Compound	Symmetry	Functional	Result
Cr3S4	P63/m	DFT-r2SCAN	states at the Fermi level per eV per atom of its element (Cr 3d) 0.74; states at the Fermi level per eV per atom of its element (S 3p) 0.18
Sr2RhPd3Bi4	P-4m2	r2SCAN+rVV10	interband ε2 (0.5 eV) 72; interband ε2 (0.75 eV) 37; interband ε2 (1 eV) 29; interband ε2 (1.25 eV) 20; interband ε2 (1.5 eV) 14; interband ε2 (2 eV) 7.8
Cu2ZrSe3	C2/m	DFT-r2SCAN	gap slope with pressure -43.6 meV/GPa; calculated gap slope with log volume 2.11 eV; calculated least direct gap slope with log volume 0.93 eV; hydrostatic bulk modulus 48.5 GPa
monoclinic Ba2LaWO6	P21/c	r2SCAN+U shifted to the HSE06 gap	refractive index at 589 nm (perpendicular to the ab plane) 1.95; refractive index at 589 nm (along b) 2.09; refractive index at 589 nm (along a) 2.12
orthorhombic Zr2Ni5Ir	Pbam	DFT-r2SCAN	plasma frequency 3.16 eV; rms Fermi velocity 3.04 ×10⁵ m/s; resistivity times mean free path 18.5 ×10⁻¹⁶ Ω m²; lowest plasma frequency 2.82 eV; highest plasma frequency 3.44 eV; resistivity times mean free path along best axis 15.9 ×10⁻¹⁶ Ω m²
La3YP4	Cmmm	r2SCAN+rVV10	interband ε2 (0.5 eV) 8.9; interband ε2 (0.75 eV) 10; interband ε2 (1 eV) 9.5; interband ε2 (1.25 eV) 8.7; interband ε2 (1.5 eV) 8.3; interband ε2 (2 eV) 8.5
monoclinic K2(O2)F2	P21/c	DFT-r2SCAN	calculated least direct gap 2.09 eV
tetragonal LaNiRhSn2	P4/nmm	DFT-r2SCAN	nearest neighbours (Ni–Sn) 2.56 Å; nearest neighbours (Rh–Sn) 2.60 Å; nearest neighbours (La–Ni) 3.35 Å
hexagonal La3Ag3Au2	P-62m	DFT-r2SCAN	width of hyperbolic range 0.00 eV; mean interband ε2 from 800 to 2500 nm 35
tetragonal PuGa6	P4/nbm	DFT-r2SCAN	volume 19.3 Å³/atom
Mg4AgIn7	C2/m	DFT-r2SCAN	width of hyperbolic range 0.00 eV; mean interband ε2 from 800 to 2500 nm 74
monoclinic TlCuBr5	C2/c	r2SCAN+U+rVV10	electrons per atom (filled shells, Tl 6s) 1.2; band centre from the valence band top (filled shells, Tl 6s) -5.89 eV; electrons per atom (filled shells, Tl 6p) 1.4; electrons per atom (filled shells, Cu 3d) 9.5; band centre from the valence band top (filled shells, Cu 3d) -3.32 eV; electrons per atom (filled shells, Br 4p) 5.3
ScAu2Al	P63/mmc	DFT-r2SCAN	states at Fermi level with spin-orbit coupling 0.49 per eV per atom
tetragonal Mg2RhBi2	I41/amd	r2SCAN+rVV10	volume 24.2 Å³/atom
BaZn3Al3	P21/m	DFT-r2SCAN	reflectance (450 nm) 67 %; reflectance (550 nm) 66 %; reflectance (633 nm) 65 %; reflectance (650 nm) 65 %
orthorhombic Nb2Mn3Pd	Ama2	DFT-r2SCAN	states at the Fermi level 1.00 per eV per atom
hexagonal V3Pd4	P6/mmm	DFT-r2SCAN	interband ε2 (3 eV) 22; interband ε2 (5 eV) 8.2
monoclinic CoNb2(P2O7)3	P21/c	r2SCAN+U	formation energy -2.52 eV/atom
orthorhombic Mg4AgGa2	Cmmm	DFT-r2SCAN	formation energy -0.11 eV/atom
MgCoIrSn	F-43m	DFT-r2SCAN	volume 15.3 Å³/atom
trigonal Mg2SBr2	P-3m1	r2SCAN+rVV10	formation energy -1.70 eV/atom
rhombohedral YSc2Cu2Ga2	R-3m	DFT-r2SCAN	states at the Fermi level per eV per atom of its element (Y 4d) 0.24; states at the Fermi level per eV per atom of its element (Sc 3d) 0.60; states at the Fermi level per eV per atom of its element (Cu 3d) 0.068; states at the Fermi level per eV per atom of its element (Ga 4s) 0.007; states at the Fermi level per eV per atom of its element (Ga 4p) 0.16
orthorhombic CaRuIn4	Cmcm	DFT-r2SCAN	states at the Fermi level 0.64 per eV per atom
tetragonal CaCu4P2	P42/mnm	DFT-r2SCAN	mean interband ε2 from 800 to 2500 nm 14
Cu2TiF8	C2/m	DFT-r2SCAN	hole mass (along c) 1.4 m_e; hole mass (along b) 48 m_e
cubic HfRh	Pm-3m	DFT-r2SCAN	electrons per atom (filled shells, Hf 5d) 2.9; band centre from the Fermi level (filled shells, Hf 5d) -3.32 eV; electrons per atom (filled shells, Rh 4d) 8.3; band centre from the Fermi level (filled shells, Rh 4d) -3.44 eV
monoclinic MgPd2Au2	C2/m	DFT-r2SCAN	calculated band gap with spin-orbit coupling 0.00 eV
cubic Fr2TlSbI6	Fm-3m	r2SCAN+rVV10 shifted to the HSE06 gap	refractive index at long wavelengths 2.66; electronic permittivity 7.07; refractive index at 589 nm 3.15; onset of direct absorption at 1 per μm 1.02 eV; calculated onset above band gap 0.04 eV; onset of direct absorption at 10 per μm 1.83 eV
rhombohedral Rb2KMg3H9	R-3m	r2SCAN shifted to the HSE06 gap	refractive index at 589 nm (across c) 1.76; refractive index at 589 nm (along c) 1.79
monoclinic Ba4PNI2	P2/m	r2SCAN+rVV10	calculated least direct gap with spin-orbit coupling 1.17 eV
BaMgBi2	I4/mmm	r2SCAN+rVV10	bulk modulus 35 GPa
fluorite-type PtGa2	Fm-3m	DFT-r2SCAN	formation energy -0.63 eV/atom